DFT results

Task: estimate the PET-MAD-S 1.6 (machine-learned potential) result for HfWTi2Si4 in Pm.
Answer: arithmetic mean of the Voigt and Reuss shear moduli 97.09 GPa and modulus of elasticity (Hill average) 243.4 GPa

Task: estimate the SevenNet-0 (machine-learned potential) result for orthorhombic TaNbO<sub>4</sub> in Cmmm.
Answer: arithmetic mean of the Voigt and Reuss shear moduli 69.25 GPa and modulus of elasticity (Hill average) 187.6 GPa

Task: estimate the MACE-MPA-0 (machine-learned potential) result for monoclinic Pb<sub>6</sub>C<sub>5</sub> in C2/m.
Answer: arithmetic mean of the Voigt and Reuss shear moduli 27.68 GPa and modulus of elasticity (Hill average) 73.53 GPa

Q: What does r²SCAN give for tetragonal Ba<sub>2</sub>SrHf<sub>3</sub>O<sub>9</sub> in P4/mmm?
A: The arithmetic mean of the Voigt and Reuss shear moduli is 107.6 GPa, the modulus of elasticity (Hill average) is 267.0 GPa, the isotropic Poisson ratio (VRH) is 0.241, the polycrystalline longitudinal sound velocity is 6.268 km s⁻¹ and the transverse sound velocity v<sub>t</sub> of the polycrystalline aggregate is 3.661 km s⁻¹.

Q: What does PET-OMat-S (machine-learned potential) give for cubic RuSi<sub>2</sub> in Fm-3m (fixed CoSi<sub>2</sub> cell)?
A: The arithmetic mean of the Voigt and Reuss shear moduli is 21.01 GPa, the modulus of elasticity (Hill average) is 61.83 GPa, the elastic constant C<sub>11</sub> is 378.2 GPa, the elastic constant C<sub>12</sub> is 348.8 GPa and the elastic constant C<sub>44</sub> is 26.67 GPa.

Q: What does SevenNet-0 (machine-learned potential) give for Ca2TiMnO6 in Fm-3m (remark: not the ground state)?
A: The arithmetic mean of the Voigt and Reuss shear moduli is 81.61 GPa, the modulus of elasticity (Hill average) is 206.9 GPa, the elastic constant C<sub>11</sub> is 261.4 GPa, the elastic constant C<sub>12</sub> is 91.59 GPa, the elastic constant C<sub>44</sub> is 79.48 GPa and the isotropic Poisson ratio (VRH) is 0.267.

Q: What does SevenNet-l3i5 (machine-learned potential) give for Ni2GeSi in Pmc21?
A: The arithmetic mean of the Voigt and Reuss shear moduli is 49.45 GPa and the modulus of elasticity (Hill average) is 134.8 GPa.

Task: estimate the PET-OMat-S (machine-learned potential) result for rhombohedral Be<sub>3</sub>MgS<sub>2</sub>Se<sub>2</sub> in R3m.
Answer: arithmetic mean of the Voigt and Reuss shear moduli 34.87 GPa, modulus of elasticity (Hill average) 89.42 GPa, elastic constant C<sub>11</sub> 123.7 GPa, elastic constant C<sub>12</sub> 37.54 GPa, elastic constant C<sub>13</sub> 33.04 GPa and elastic constant C<sub>33</sub> 165.6 GPa

Q: What does PET-OMat-S (machine-learned potential) give for tetragonal La<sub>2</sub>CoO<sub>4</sub> in I4/mmm?
A: The arithmetic mean of the Voigt and Reuss shear moduli is 57.74 GPa, the modulus of elasticity (Hill average) is 145.7 GPa, the elastic constant C<sub>11</sub> is 189.7 GPa, the elastic constant C<sub>12</sub> is 7.10 GPa, the elastic constant C<sub>13</sub> is 83.09 GPa and the elastic constant C<sub>33</sub> is 234.3 GPa.

Task: estimate the MACE-MPA-0 (machine-learned potential) result for Ta4NbCr3C4 in Pm.
Answer: arithmetic mean of the Voigt and Reuss shear moduli 92.24 GPa, modulus of elasticity (Hill average) 243.8 GPa, isotropic Poisson ratio (VRH) 0.322, polycrystalline longitudinal sound velocity 5.562 km s⁻¹, transverse sound velocity v<sub>t</sub> of the polycrystalline aggregate 2.852 km s⁻¹ and θ<sub>D</sub> from elastic constants 410.3 K

Q: What does PET-MAD-S 1.6 (machine-learned potential) give for monoclinic InGa<sub>3</sub>Al<sub>2</sub>Sb<sub>6</sub> in Cm?
A: The arithmetic mean of the Voigt and Reuss shear moduli is 27.57 GPa, the modulus of elasticity (Hill average) is 69.51 GPa, the isotropic Poisson ratio (VRH) is 0.261, the H<sub>V</sub> (empirical estimate) is 4.163 GPa, the polycrystalline longitudinal sound velocity is 4.087 km s⁻¹ and the transverse sound velocity v<sub>t</sub> of the polycrystalline aggregate is 2.325 km s⁻¹.

Task: estimate the MACE-MPA-0 (machine-learned potential) result for trigonal Mn<sub>2</sub>SeTe in P3m1 (remark: not the ground state).
Answer: arithmetic mean of the Voigt and Reuss shear moduli 13.72 GPa, modulus of elasticity (Hill average) 36.81 GPa, elastic constant C<sub>11</sub> 57.56 GPa, elastic constant C<sub>12</sub> 28.49 GPa, elastic constant C<sub>13</sub> 27.17 GPa and elastic constant C<sub>33</sub> 66.95 GPa

Task: estimate the r²SCAN result for K2CdZnSb2 in P-6m2.
Answer: arithmetic mean of the Voigt and Reuss shear moduli 17.87 GPa, modulus of elasticity (Hill average) 43.57 GPa, elastic constant C<sub>11</sub> 82.23 GPa, elastic constant C<sub>12</sub> 28.69 GPa and elastic constant C<sub>13</sub> 7.74 GPa

Q: What does PBE give for orthorhombic Hf<sub>3</sub>TiSe<sub>8</sub> in Pmm2?
A: The arithmetic mean of the Voigt and Reuss shear moduli is 8.48 GPa, the modulus of elasticity (Hill average) is 20.89 GPa, the isotropic Poisson ratio (VRH) is 0.232, the polycrystalline longitudinal sound velocity is 2.077 km s⁻¹ and the transverse sound velocity v<sub>t</sub> of the polycrystalline aggregate is 1.228 km s⁻¹.

Task: estimate the PET-OMat-S (machine-learned potential) result for tetragonal Fe<sub>6</sub>PtPd in P4/mmm.
Answer: arithmetic mean of the Voigt and Reuss shear moduli 35.37 GPa, modulus of elasticity (Hill average) 96.94 GPa, elastic constant C<sub>11</sub> 144.5 GPa, elastic constant C<sub>12</sub> 113.5 GPa, elastic constant C<sub>13</sub> 117.2 GPa and elastic constant C<sub>33</sub> 137.2 GPa

Q: What does SevenNet-l3i5 (machine-learned potential) give for monoclinic NaAu<sub>7</sub>O<sub>4</sub> in C2/m?
A: The arithmetic mean of the Voigt and Reuss shear moduli is 7.38 GPa, the modulus of elasticity (Hill average) is 21.33 GPa, the isotropic Poisson ratio (VRH) is 0.444, the polycrystalline longitudinal sound velocity is 2.551 km s⁻¹, the transverse sound velocity v<sub>t</sub> of the polycrystalline aggregate is 0.809 km s⁻¹ and the θ<sub>D</sub> from elastic constants is 104.7 K.

Task: estimate the PET-OMat-S (machine-learned potential) result for Al2PAs in Pmn21.
Answer: arithmetic mean of the Voigt and Reuss shear moduli 43.59 GPa, modulus of elasticity (Hill average) 109.6 GPa, isotropic Poisson ratio (VRH) 0.257, H<sub>V</sub> (empirical estimate) 6.581 GPa, polycrystalline longitudinal sound velocity 6.666 km s⁻¹ and transverse sound velocity v<sub>t</sub> of the polycrystalline aggregate 3.813 km s⁻¹

Task: estimate the MACE-MPA-0 (machine-learned potential) result for cubic Ca<sub>3</sub>BaO in Pm-3m.
Answer: arithmetic mean of the Voigt and Reuss shear moduli 7.83 GPa, modulus of elasticity (Hill average) 21.37 GPa, elastic constant C<sub>11</sub> 26.59 GPa, elastic constant C<sub>12</sub> 26.27 GPa and elastic constant C<sub>44</sub> 25.31 GPa

Q: What does PET-OMat-S (machine-learned potential) give for trigonal Ta<sub>3</sub>Nb<sub>5</sub>N<sub>8</sub> in P3m1?
A: The arithmetic mean of the Voigt and Reuss shear moduli is 215.3 GPa, the modulus of elasticity (Hill average) is 529.8 GPa, the elastic constant C<sub>11</sub> is 603.2 GPa, the elastic constant C<sub>12</sub> is 188.1 GPa, the elastic constant C<sub>13</sub> is 152.4 GPa and the elastic constant C<sub>33</sub> is 762.8 GPa.

Task: estimate the PET-OMAD-S (machine-learned potential) result for ScAlP2 in R-3m.
Answer: arithmetic mean of the Voigt and Reuss shear moduli 50.85 GPa, modulus of elasticity (Hill average) 131.1 GPa, elastic constant C<sub>11</sub> 176.5 GPa, elastic constant C<sub>12</sub> 63.62 GPa, elastic constant C<sub>13</sub> 70.72 GPa and elastic constant C<sub>33</sub> 170.9 GPa

Task: estimate the PET-MAD-S 1.6+D3(BJ) (machine-learned potential) result for monoclinic indium(II) telluride in C2/m (remark: doubtful: it relaxed to a cell whose proportions differ from the given one's by over 8%).
Answer: arithmetic mean of the Voigt and Reuss shear moduli 14.32 GPa, modulus of elasticity (Hill average) 35.75 GPa and isotropic Poisson ratio (VRH) 0.248

Task: estimate the PET-OMat-S (machine-learned potential) result for RbFeTe2 in C2/c.
Answer: arithmetic mean of the Voigt and Reuss shear moduli 5.31 GPa, modulus of elasticity (Hill average) 13.93 GPa, isotropic Poisson ratio (VRH) 0.313, polycrystalline longitudinal sound velocity 2.055 km s⁻¹, transverse sound velocity v<sub>t</sub> of the polycrystalline aggregate 1.073 km s⁻¹ and θ<sub>D</sub> from elastic constants 108.5 K

Task: estimate the PET-OMat-S (machine-learned potential) result for CrMnTe2 in Pnnm.
Answer: arithmetic mean of the Voigt and Reuss shear moduli 18.19 GPa, modulus of elasticity (Hill average) 47.64 GPa, isotropic Poisson ratio (VRH) 0.309, polycrystalline longitudinal sound velocity 3.195 km s⁻¹, transverse sound velocity v<sub>t</sub> of the polycrystalline aggregate 1.679 km s⁻¹ and θ<sub>D</sub> from elastic constants 195.7 K

Task: estimate the PBE+D3(BJ) result for 1T-hafnium(IV) selenide.
Answer: arithmetic mean of the Voigt and Reuss shear moduli 27.17 GPa, modulus of elasticity (Hill average) 65.41 GPa, elastic constant C<sub>11</sub> 120.4 GPa, elastic constant C<sub>12</sub> 23.57 GPa and elastic constant C<sub>13</sub> 8.93 GPa